Simulation summary

Be3Tl/amorphous Al2O3 / r2SCAN with HSE06 band edges (remark: a learned potential made the glass; doubtful) / hole barrier 4.72 eV
P63/mmc Ti(0001) on P21/c La2SiO5(100) / r2SCAN+rVV10 / shortest distance across 2.00 Å / interface dipole 3.53 eV
fcc Cu(100)/orthorhombic Pd7Se4(010) stack / r2SCAN+rVV10 / work of separation 2.64 J/m² / shortest distance across 2.48 Å / contact potential -0.390 eV
bcc V(110)/tetragonal ZrO2(100) stack, coincidence cell 2 / r2SCAN+rVV10 (remark: this method failed a lab check: work of separation) / work of separation 2.29 J/m²
trigonal Ba3MgTaNbO9 (P3m1), partner: Ag(111), face: (0 1 1) / r2SCAN+rVV10 / work of adhesion to Ag(111) by r2SCAN+rVV10 0.82 J/m² / wetting ratio with Ag(111) by r2SCAN+rVV10 0.35
cubic ThN(100)/cubic CaO(100) stack / r2SCAN+rVV10 (remark: this method failed a lab check: work of separation) / work of separation 0.790 J/m²
P63/mmc C(0001) on Pnma Cs2S(001) / r2SCAN+rVV10 / shortest distance across 3.35 Å / interface dipole 1.40 eV
Fm-3m PbSe(100) on P63mc BeO(10-10) / r2SCAN+rVV10 / work of separation 0.750 J/m² / shortest distance across 2.52 Å / interface dipole -0.164 eV
fluorite ThO2(110) on a hexagonal Si3N4(10-10) substrate, coincidence cell 2 / r2SCAN+rVV10 with HSE06 band edges / valence offset (film less substrate) -2.43 eV / conduction offset (film less substrate) -2.19 eV
SiC(110) [F-43m]/tetragonal BaSe3(100) stack / r2SCAN+rVV10 / work of separation 1.53 J/m² / shortest distance across 2.00 Å / interface dipole -0.700 eV
orthorhombic PdSe2(001)/tetragonal AlInAs2(112) [zincblende (110)] stack, coincidence cell 2 / r2SCAN+rVV10 / work of separation 0.330 J/m² / shortest distance across 2.54 Å / interface dipole 0.246 eV
cubic HfO2(110) on a cubic GaSb(110) substrate / r2SCAN+rVV10 with HSE06 band edges / valence offset (film less substrate) -3.57 eV / conduction offset (film less substrate) 1.25 eV